Crystal	Space group	Case	Functional	Remark	Result
trigonal TaWMo3N5	P3m1, trigonal	Hf atom occupying a W lattice site, on 1 of 4 sublattice sites	DFT (r2SCAN)	doubtful	substitution energy -3.58 eV
tetragonal Nb4Mo3Cr (110)	P4/mmm, tetragonal	6.7 Å thick	DFT-PBEsol	-	average nearest-neighbor distance ⟨dNN⟩ 2.681 Å; geometric slab thickness excluding atomic radii 4.452 Å; min. internuclear distance 2.558 Å
rhombohedral ordered Mg0.5Cd0.5Se0.25Te0.75	R3m, rhombohedral	In atom occupying a Cd lattice site (next to 4 Te), on 1 of 8 sublattice sites	hybrid DFT (HSE06)	doubtful: it includes the strain energy of another functional's geometry	substitution energy 1.17 eV
YbPdZn	Pnma	-	DFT-PBEsol	-	ΔEf -0.68 eV per atom
K4Cu2SbBi	Amm2	Sn substituting for Sb, 1 in 4	DFT (r2SCAN)	-	unit-cell edge length a 6.368 Å; b-axis length 10.71 Å; unit-cell parameter c 7.889 Å; mean distance between the dopant and its 2 nearest neighbours 2.516 Å; change in average atomic volume 0.961 %
Y2CoAg	P4/mmm	Al substituting for Co, 1 in 8	PET-OMat-S (machine-learned potential)	-	substitution energy -0.29 eV
rhombohedral Ba2AuO2Br (11-20)	R-3m, rhombohedral	8.6 Å thick	hybrid DFT (HSE06)	-	surface energy γ 0.44 J m⁻²
calcite-type TiBO3	R-3c, rhombohedral	-	PBEsol+DMFT	-	largest persistent d-electron local moment in the paramagnet 0.978 μ_B; max. instantaneous d moment 1.314 μ_B
monoclinic Sr2UCuAgS5	Cm, monoclinic	-	optPBE-vdW	-	net magnetic moment μ 0.20 μ_B/atom
triclinic Cd2B2O5	P-1, triclinic	Zn atom occupying a B lattice site (site 1 of 2), on 1 of 8 sublattice sites	DFT-PBEsol	-	net μ_spin per cell 1 μ_B; maximum site-projected spin moment 0.154 μ_B
tetragonal Ba2ZnGa4Si3	P-4m2, tetragonal	neutral vacancy on the Si sublattice (4-fold site), supercell size: 30 atoms, reference: pure elements	vdW-DF2	doubtful: it includes the strain energy of another functional's geometry	defect formation enthalpy ΔHf -0.95 eV
tetragonal Zr2InSn	P4/mmm, tetragonal	neutral antisite Sn on the In sublattice, supercell size: 32 atoms	DFT (LDA)	-	DOS near EF (about ±0.4 eV) 0.580 states/eV per atom
stannite Cu2HgGeTe4 (100)	-	12.3 Å thick	HSEsol+SOC	-	IP 4.95 eV
monoclinic La8Bi2As3PTe2	C2/m, monoclinic	-	HSE12s	-	calculated bandgap energy 0.00 eV
Heusler NbCo2Al	Fm-3m, cubic	neutral antisite Co on the Nb sublattice, supercell size: 32 atoms	hybrid DFT (HSE06)	-	DOS near EF (about ±0.4 eV) 0.253 states/eV per atom; net μ_spin per cell 20.12 μ_B; maximum site-projected spin moment 2.340 μ_B
WVO4	P-421m	(001) surface, 11.1 Å film	MACE-MPA-0 (machine-learned potential)	-	surface energy γ 1.98 J m⁻²
Mg2PtAg3O6	-	(010) surface slab, approximately 14 Å in thickness, {11-20}-oriented with respect to the parent hexagonal axes	DFT (LDA)	-	calculated bandgap energy 0.00 eV
tetragonal V8Ir (110)	I4/mmm, tetragonal	18.8 Å thick	r2SCAN+SOC	-	calculated bandgap energy 0.00 eV
orthorhombic Ta2O5	Cmmm, orthorhombic	Fe atom occupying a Ta lattice site, on 1 of 8 sublattice sites	hybrid DFT (HSE06)	-	substitution energy 9.40 eV
cubic NbWMo2 (110)	F-43m, cubic	4.5 Å thick	hybrid DFT (HSE06)	-	DOS near EF (about ±0.2 eV) 0.732 states/eV per atom
TaMoReSe6	-	freestanding sheet	hybrid DFT (HSE06)	-	calculated widest band gap in the vicinity of the Fermi level 1.495 eV; calculated energy gap between occupied and unoccupied states 1.495 eV
rhombohedral BaPdCuSi (11-20)	R3m, rhombohedral	6.3 Å thick	DFT (r2SCAN)	-	E_vac − EF 2.79 eV
PtSi	I4/mcm	(101) surface, 8.0 Å film	DFT (r2SCAN)	-	DOS near EF (about ±0.2 eV) 0.444 states/eV per atom
monoclinic CsCaMnCl6 (100)	C2, monoclinic	13.8 Å thick	hybrid DFT (HSE06)	-	CBM depth below vacuum 5.90 eV
Y3Au2Ag3	P-62m	-	PET-OMat-S (machine-learned potential)	-	lowest Γ-point phonon frequency excluding acoustic modes (imaginary reported as negative) 54.68 cm⁻¹
triclinic AgC2S2O6F6	P-1, triclinic	freestanding sheet, 1L	DFT (LDA)	doubtful: it includes the strain energy of another functional's geometry	ΔEf -1.41 eV per atom
monoclinic ordered MoSe1.5Te0.5	C2/m, monoclinic	freestanding sheet, number of layers: 2	optB88-vdW	-	IP 4.73 eV
tetragonal WPd2Ag (110)	P4/mmm, tetragonal	3.9 Å thick	DFT-PBEsol	-	E_vac − EF 4.82 eV
trigonal PdNiIn2Bi (11-20)	P3m1, trigonal	6.7 Å thick	DFT-PBEsol	-	DOS near EF (about ±0.2 eV) 0.533 states/eV per atom
Al8AsSb7	P3m1	-	hybrid DFT (HSE06)	-	calculated widest band gap in the vicinity of the Fermi level 0.912 eV; calculated energy gap between occupied and unoccupied states 0.912 eV
monoclinic ZrS3	P21/m, monoclinic	-	PET-OMat-S+D3(BJ) (machine-learned potential)	-	volume 20.2 Å³ per atom
orthorhombic RhPtGe2 (010)	Pmn21, orthorhombic	5.5 Å thick	r2SCAN+SOC	-	DOS near EF (about ±0.2 eV) 0.552 states/eV per atom